Simulation summary

| Crystal | Symmetry | Case | Method | Remark | E_seg per Sc atom (bulk → relaxed cleavage surface, negative values weaken cohesion) [eV] | Relative change in relaxed W_sep vs. the pure crystal [%] |
|---|---|---|---|---|---|---|
| Cu | Fm-3m | cleavage through a sheet of Sc on Cu sites in the (111) plane, 4.52 Sc per nm² or 1 per 4 primitive cells of the plane, neutral cell, cut between atomic planes 2.06 Å apart | PBEsol on rescaled r2SCAN geometries | the same calculation in r2SCAN missed its lab check | -0.83 | -18.5 |